First-principles data

At the MACE-MPA-0 (machine-learned potential) level, Cu_Ir in trigonal SrLaIr2Ga2 in P-3m1 (1 in every 8 substituted) shows a substitutional energy of 0.75 eV.